Computed values

Compound  Symmetry  Functional  Result
La6Ru2In  C2/m  r2SCAN meta-GGA  mean La Bader volume 27.4 Å3; mean Ru Bader volume 27.1 Å3; mean In Bader volume 46.5 Å3
orthorhombic In2 La1 Mg3  Immm  r2SCAN meta-GGA  mean La Bader volume 26.9 Å3; mean Mg Bader volume 10.3 Å3; mean In Bader volume 49.5 Å3
orthorhombic Sc3 Sn4  Cmcm  r2SCAN meta-GGA  mean Sc Bader volume 13.3 Å3; mean Sn Bader volume 32.4 Å3
monoclinic Cs1 K4 O6 Re1  C2/m  r2SCAN meta-GGA  mean Cs Bader volume 32.3 Å3; mean K Bader volume 19.5 Å3; mean Re Bader volume 8.9 Å3; mean O Bader volume 15.6 Å3
hexagonal Cs2 K1 P1  P6_3/mmc  r2SCAN+rVV10  mean Cs Bader volume 41.8 Å3; mean K Bader volume 25.5 Å3; mean P Bader volume 52.4 Å3
Cr2OCl2  Fddd  r2SCAN+U  mean Cr Bader volume 12.6 Å3; mean O Bader volume 12.9 Å3; mean Cl Bader volume 28.1 Å3
CrCoRuGa  F-43m  r2SCAN meta-GGA  mean Cr Bader volume 9.8 Å3; mean Co Bader volume 12.1 Å3; mean Ru Bader volume 16.9 Å3; mean Ga Bader volume 11.4 Å3
orthorhombic Bi1 Ni5 Sc12  Immm  r2SCAN meta-GGA  mean Sc Bader volume 15.3 Å3; mean Ni Bader volume 26.8 Å3; mean Bi Bader volume 42.0 Å3
Na3NiSiO4(CO3)  P21/m  r2SCAN+U  mean Na Bader volume 8.3 Å3; mean Ni Bader volume 8.4 Å3; mean Si Bader volume 2.8 Å3; mean C Bader volume 3.4 Å3; mean O Bader volume 15.2 Å3
hexagonal Al1 Zn7  P-6m2  r2SCAN meta-GGA  mean Zn Bader volume 15.2 Å3; mean Al Bader volume 11.8 Å3
monoclinic C6H4N2O2S  P2_1/c  r2SCAN+rVV10  mean C Bader volume 9.4 Å3; mean H Bader volume 5.5 Å3; mean O Bader volume 14.6 Å3; mean N Bader volume 13.9 Å3; mean S Bader volume 32.3 Å3
rhombohedral K4 S8 U1 Y3  R-3m  r2SCAN+rVV10  mean K Bader volume 20.7 Å3; mean Y Bader volume 14.7 Å3; mean U Bader volume 21.2 Å3; mean S Bader volume 33.4 Å3
Pb2SnS3  Imm2  r2SCAN+rVV10  mean Pb Bader volume 24.2 Å3; mean Sn Bader volume 22.6 Å3; mean S Bader volume 27.5 Å3
tetragonal Ge1 Pd4 Si3 Y2  P-4m2  r2SCAN meta-GGA  mean Y Bader volume 15.4 Å3; mean Pd Bader volume 20.2 Å3; mean Ge Bader volume 16.4 Å3; mean Si Bader volume 15.3 Å3
hexagonal Ag2 Gd1 Zn3  P6/mmm  r2SCAN meta-GGA  mean Gd Bader volume 19.1 Å3; mean Ag Bader volume 19.6 Å3; mean Zn Bader volume 16.8 Å3
cubic Ga2 N1 Ti3  P4_132  r2SCAN meta-GGA  mean Ti Bader volume 10.6 Å3; mean Ga Bader volume 18.2 Å3; mean N Bader volume 11.7 Å3
monoclinic Ge3 Pd1 Y3  C2/m  r2SCAN meta-GGA  mean Y Bader volume 16.5 Å3; mean Pd Bader volume 22.0 Å3; mean Ge Bader volume 26.1 Å3
tetragonal Cu1 Pt9 Sb2  P4/mmm  r2SCAN meta-GGA  mean Pt Bader volume 16.7 Å3; mean Cu Bader volume 10.3 Å3; mean Sb Bader volume 14.9 Å3
rhombohedral I4 Mg1 Mn1  R-3m  r2SCAN+U+rVV10  mean Mg Bader volume 6.5 Å3; mean Mn Bader volume 13.6 Å3; mean I Bader volume 46.1 Å3
orthorhombic P1 Pt1 Te1  Pbcn  r2SCAN+rVV10  mean Pt Bader volume 22.9 Å3; mean P Bader volume 16.3 Å3; mean Te Bader volume 29.1 Å3
monoclinic Cl1 La1 O4 S1  P2_1/c  r2SCAN meta-GGA  mean La Bader volume 18.2 Å3; mean S Bader volume 3.4 Å3; mean Cl Bader volume 28.3 Å3; mean O Bader volume 14.8 Å3
hexagonal In1 Pt1 Y1  P-62m  r2SCAN meta-GGA  mean Y Bader volume 15.3 Å3; mean Pt Bader volume 28.1 Å3; mean In Bader volume 21.6 Å3
monoclinic As2 Mn1 Te4  C2/m  r2SCAN+rVV10  mean Mn Bader volume 13.8 Å3; mean As Bader volume 22.1 Å3; mean Te Bader volume 35.1 Å3
tetragonal Cu2 Ge1 La1 P1  P4/nmm  r2SCAN meta-GGA  mean La Bader volume 20.6 Å3; mean Cu Bader volume 13.3 Å3; mean Ge Bader volume 18.7 Å3; mean P Bader volume 20.1 Å3
Zr8C2N3  C2/m  r2SCAN meta-GGA  mean Zr Bader volume 16.3 Å3; mean C Bader volume 15.2 Å3; mean N Bader volume 12.7 Å3
trigonal Cl8 Cu2 Ni1 Rb1  P-3  r2SCAN+U+rVV10  mean Rb Bader volume 26.3 Å3; mean Cu Bader volume 12.4 Å3; mean Ni Bader volume 9.7 Å3; mean Cl Bader volume 26.6 Å3
tetragonal Al5 Ca1 Rh1  P4/mmm  r2SCAN meta-GGA  mean Ca Bader volume 12.5 Å3; mean Rh Bader volume 37.4 Å3; mean Al Bader volume 15.3 Å3
Ba3In2  P43212  r2SCAN meta-GGA  mean Ba Bader volume 35.2 Å3; mean In Bader volume 52.7 Å3
ScMg2Ag3  P4/mmm  r2SCAN meta-GGA  mean Sc Bader volume 11.9 Å3; mean Mg Bader volume 6.4 Å3; mean Ag Bader volume 29.2 Å3
orthorhombic Ag1 Bi1 Co2 F8  Cmmm  r2SCAN+U  mean Ag Bader volume 18.9 Å3; mean Bi Bader volume 17.2 Å3; mean Co Bader volume 9.8 Å3; mean F Bader volume 14.9 Å3
monoclinic Ga1 Sn1 Zr2  P2_1/m  r2SCAN meta-GGA  mean Zr Bader volume 16.9 Å3; mean Ga Bader volume 22.4 Å3; mean Sn Bader volume 28.1 Å3
triclinic Co2 Ir5 Ru2  P-1  r2SCAN meta-GGA  mean Co Bader volume 9.7 Å3; mean Ru Bader volume 12.9 Å3; mean Ir Bader volume 15.1 Å3